formula	space group	case	functional	remark	result
La2TeO6	P321	-	r2SCAN	-	ΔE_f -2.71 eV atom⁻¹
N3TaZn2	Cmc2_1, orthorhombic	-	r2SCAN+rVV10	-	volume per atom 12.5 Å³/atom
Gd3O(CO3)3(OH)	C2, monoclinic	-	r2SCAN	the magnetic order is undecided	maximum on-site magnetic moment 6.84 μ_B; magnetization 0.00 T; energy advantage of parallel spin alignment over the best alternative arrangement 0.0 meV per magnetic atom
Mo3N6Zr	P6_3/mcm, hexagonal	-	PBEsol	-	bulk modulus 305 GPa
Ba3Si2Te6	R-3c, rhombohedral	-	HSE06	-	calculated band-gap energy 2.40 eV
F3GaOZn	Pmn2_1, orthorhombic	-	r2SCAN+rVV10	-	net magnetic moment μ 0.00 μB per atom
Bi2Li2RbSbSe3Te3	Cm, monoclinic	(001) surface	r2SCAN+rVV10	-	χ (semilocal DFT) 0.79 eV; ionisation energy I at the semilocal level 2.01 eV
Cs2O3Pb	Cmcm, orthorhombic	-	HSE06	-	calculated direct gap E_g^dir 2.93 eV; calculated band gap including spin-orbit coupling 2.93 eV; theoretical density 6.36 g/cm³; decomposition energy (negative if stable) -38 meV/atom